We ran r2SCAN+rVV10 on C18H14Cl4N2O6 (P-1) and found that its rigidity modulus is 6.7 GPa, its E-modulus is 17.9 GPa, its ν is 0.35, its theoretical density is 1.74 g/cm³, its bulk modulus is 14.6 GPa and its elastic anisotropy index Aᵁ is 14.
When 3c-Fe7Se8 is calculated with r²SCAN, the hole effective mass mh* in the (001) plane is 3.3 m_e and the hole effective mass along the c axis is 1.6 m_e.
When BaCdB2O5 (C2) is calculated with r²SCAN, the energy separation between the two highest valence bands is 0.20 eV.
We ran r²SCAN on CrRhIr3 (Cm) and found that its theoretical energy band gap is 0.0 eV.
When Ca2Ni2Ag (Immm) is calculated with r²SCAN, the average Ca Bader charge is 1.30 e, the average Ni Bader charge is -0.86 e and the average Ag Bader charge is -0.89 e.
We ran r²SCAN on Ir2Zn5 (C2/c) and found that its C44 is 52.3 GPa, its C55 is 55.5 GPa, its C66 is 50.0 GPa, its C15 is 17.2 GPa, its C25 is -19.3 GPa and its C35 is 11.7 GPa.
We ran r²SCAN on HfFePtAl (F-43m) and found that its wavelength at the reflectance minimum is 580 nm and its R at the reflectance dip is 41 %.
When V7W6 (R-3m) is calculated with r²SCAN, the V 3d PDOS per atom integrated over occupied states is 4.0, the band center ε_3d − EF of occupied V states is -1.84 eV, the W 5d PDOS per atom integrated over occupied states is 4.9 and the band center ε_5d − EF of occupied W states is -2.49 eV.
When Hf2Rh6B (Fm-3m) is calculated with r²SCAN, the absorptive part of the interband relative permittivity at 3 eV is 26 and the absorptive part of the interband relative permittivity at 5 eV is 12.
We ran r2SCAN+U on Li11Co2O8 (Pmm2) and found that its largest sphere-integrated spin magnetisation is 2.80 Bohr magnetons.
We ran r2SCAN+SOC on Ca[B(OH)4]2 (P-1) and found that its valence-band spin splitting Δv is 0.00 meV, its linear spin-splitting coefficient for holes is 0.00 eV Å, its SOC-induced conduction-band spin splitting is 0.00 meV and its conduction-band spin-splitting coefficient α is 0.00 eV Å.
We ran r²SCAN on Ti3WRu2 (P4/mmm) and found that its dNN(Ti–Ru) is 2.66 angstrom and its dNN(Ti–W) is 2.73 angstrom.